Computed values

Crystal & Symmetry & Method & Result \\
\hline
orthorhombic BaLaGa & Pmmn & r2SCAN+rVV10 & largest atomic moment 0.13 μB; magnetisation 0.02 T \\
SrYPd6 & P4/mmm & r²SCAN & density 9.45 g/cm³; energy above competing phases 80 meV/atom; cohesive energy 4.45 eV/atom; states at Fermi level 0.50 per eV per atom \\
crystalline RhMg (B$_2$) at Mg-richness level 0.8 & - & PBE surface energies in the Wulff construction & share of {100} facets 100 % \\
orthorhombic ThGa (111) surface & Cmcm & GGA-PBE & work function 3.64 eV \\